strontium orthogermanate (Sr₂GeO₄) [Fddd], point defect Hᵢ
functional: r2SCAN with HSE06 band edges
remark: further charges may be stable
transition level above valence band (+1/-1): 3.98 eV
transition level below conduction band (+1/-1): 1.25 eV

O₉Pb₃Ti₂Zr [Pmm2], point defect Eu(Pb), Wyck. 1a, frac. coords. 0 0 0
functional: HSE06
transition level above valence band (+1/0): 2.09 eV
transition level below conduction band (+1/0): 1.29 eV

GaAlN2 [P3m1], Ga vacancy
functional: r2SCAN with HSE06 band edges
transition level above valence band (0/-1): 1.79 eV
transition level below conduction band (0/-1): 2.43 eV
transition level above valence band (-2/-3): 2.98 eV
transition level below conduction band (-2/-3): 1.23 eV

ruthenium tetracarbonyl (RuC₄O₄) [Ibam], point defect V(C), Wyckoff position 8j (0.26, 0.94, 0)
functional: r2SCAN+rVV10 with HSE06 band edges
transition level above valence band (0/-1): 1.17 eV
transition level below conduction band (0/-1): 1.94 eV
transition level above valence band (-1/-2): 1.94 eV
transition level below conduction band (-1/-2): 1.17 eV

ordered Hf₀.₈₇₅Zr₀.₁₂₅O₂ [P-1], point defect Fe(Hf), 2i site at (0.33, 0.59, 0.47)
functional: HSE06
remark: further charges may be stable
transition level above valence band (+1/0): 0.38 eV
transition level below conduction band (+1/0): 5.20 eV
transition level above valence band (0/-1): 0.49 eV
transition level below conduction band (0/-1): 5.09 eV
transition level above valence band (-1/-2): 3.31 eV
transition level below conduction band (-1/-2): 2.27 eV

zinc-blende GaAs [F-43m], Sn on Ga's site next to a vacancy of Ga
functional: HSE06
remark: Sn_Ga–v_Ga can rearrange into a lower defect
transition level above valence band (0/-1): 0.25 eV
transition level below conduction band (0/-1): 1.09 eV
transition level above valence band (-1/-2): 0.46 eV
transition level below conduction band (-1/-2): 0.89 eV

zinc monoxide (ZnO), F(O)-Hᵢ associate
functional: PBE0
remark: F_O–H_i(+2) is lower with its parts further apart
transition level above valence band (+2/0): 2.79 eV

diantimony trisulfide (Sb₂S₃) [P-1], point defect Al(Sb), 2i site at (0.42, 0.7, 0.66)
functional: r2SCAN+rVV10 with HSE06 band edges
remark: further charges may be stable
transition level above valence band (0/-1): 1.49 eV
transition level below conduction band (0/-1): 0.95 eV
transition level above valence band (-1/-2): 2.23 eV
transition level below conduction band (-1/-2): 0.21 eV